DFT results

According to LDA, the CaSc4Ga5(101) surface (P4/mmm) (9.9 Å film) has a DOS within ~0.2 eV of E_F of 0.732 states/eV per atom.

At the HSE06 level, the Fe5Pt2PdNi2(110) surface (P4/mmm) (5.6 Å film) shows a theoretical VBM–CBM gap of 0.00 eV.

At the LDA level, a neutral vacancy on the aluminum sublattice (13-fold site) in Co3CuAl4 (P4/mmm) (32-atom cell) shows a DOS within ~0.4 eV of E_F of 0.450 states/eV per atom.

According to r2SCAN, a neutral vacancy on the rubidium sublattice in ordered Cs0.5Rb0.5S (Imm2) (32-atom cell) has a total magnetic moment per cell of 0.994 μ_B and a maximum local spin moment of 0.072 μ_B.